DFT results

RbCaH<sub>2</sub>F in P4/mmm, uniaxially strained by +0.8% along [100] by PBEsol → static dielectric constant κ 13.1
NbTiSi in I4/mmm by r2SCAN → near-Fermi-level density of states (DOS, window half-width ≈ 0.2 eV) 0.609 states/eV per atom
AgLa2Y in I-4m2 by r2SCAN+SOC → average electron speed at the Fermi level 2.610 10⁵ m/s
MgTiPt<sub>2</sub> in P4/mmm by SCAN+rVV10 → mean atomic volume 14.9 A^3/atom
CaAg<sub>2</sub>SiSTe<sub>3</sub> in Cm by HSE06 → calculated min. direct gap 2.189 eV
ordered In<sub>1.5</sub>Al<sub>1.5</sub>NAs<sub>2</sub> in P3m1 by r2SCAN (remark: without LO-TO splitting) → ω<sub>max</sub>(Γ) 699 cm^-1
ordered Mg<sub>0.2</sub>Cd<sub>0.8</sub>Se<sub>0.2</sub>Te<sub>0.8</sub> in Imm2 by PBEsol (remark: doubtful) → static dielectric constant κ 10.9
BaAg2Br8 in I422, +1% uniaxial strain along [110] by PET-MAD-S 1.6 (machine-learned potential) (remark: doubtful: it relaxed to a cell whose proportions differ from the given one's by over 8%; without LO-TO splitting) → ω<sub>max</sub>(Γ) 247 cm^-1
Ba<sub>2</sub>Ag<sub>2</sub>AsBi in P-6m2 by HSE06 → ΔH<sub>f</sub> -0.83 eV/atom
Ta<sub>2</sub>Pt<sub>3</sub> in I4/mmm by AM05 → mean atomic volume 16.1 A^3/atom
gray antimony (Sb), (10-10) plane strained biaxially by +1.5% by HSE06 → near-Fermi-level density of states (DOS, window half-width ≈ 0.2 eV) 0.048 states/eV per atom, strain-induced change in total energy 2.477 meV/atom, average of the two in-plane principal stresses (tension taken as positive) 0.887 GPa
Hf<sub>5</sub>BN<sub>4</sub> in I4/m, under 6 GPa pressure by r2SCAN (remark: without LO-TO splitting) → ω<sub>max</sub>(Γ) 698 cm^-1
nickel carbodiimide (NiCN<sub>2</sub>) in R-3m by LDA → largest local spin magnetic moment μ<sub>spin</sub> 1.114 μB
ZrVGe in P4/nmm by PBEsol → near-Fermi-level density of states (DOS, window half-width ≈ 0.4 eV) 0.524 states/eV per atom, Γ-point frequency of the computational cell's topmost phonon branch 314.0 cm^-1
SrLa<sub>2</sub>Se<sub>2</sub>F<sub>4</sub> in I4/mmm, cell parameters taken from SrLa<sub>2</sub>S<sub>2</sub>F<sub>4</sub> by HSE06 (remark: without LO-TO splitting) → ω<sub>max</sub>(Γ) 397 cm^-1
Sc3In2GaN6 in P-3m1 by r2SCAN+rVV10 → electron band mass 0.66 m_0
Co<sub>4</sub>HfV<sub>3</sub> in Im-3m by TPSS (remark: doubtful: it includes the strain energy of another functional's geometry) → ΔH<sub>f</sub> -0.13 eV/atom
LiS<sub>8</sub> in P-1, under 4.5 GPa pressure by HSE06+D3(BJ) (remark: without LO-TO splitting) → ω<sub>max</sub>(Γ) 755 cm^-1
Sn<sub>2</sub>CSi in R3m by r2SCAN → calculated energy gap 0.00 eV
RbFeS<sub>2</sub> in C2/c by LDA → net magnetic moment μ 0.00 μB/atom
Cu2SnS3 in Cc, -0.5% uniaxial strain along [001] by HSE06 → calculated min. direct gap 0.542 eV
Y3PdZn2 in P-3m1 by PBEsol+DMFT → maximum dynamically screened moment of a d shell in the paramagnetic state 0.008 μB, largest instantaneous d-shell moment m<sub>inst</sub> 0.748 μB, quasiparticle mass enhancement 1.003
SrZn<sub>2</sub>In in F-43m, cell parameters taken from SrMg<sub>2</sub>In by r2SCAN → lowest zone-centre optic mode frequency (negative when imaginary) 18.18 cm^-1
In<sub>2</sub>Ga<sub>2</sub>N<sub>3</sub>As in Cm by rSCAN → near-Fermi-level density of states (DOS, window half-width ≈ 0.4 eV) 0.104 states/eV per atom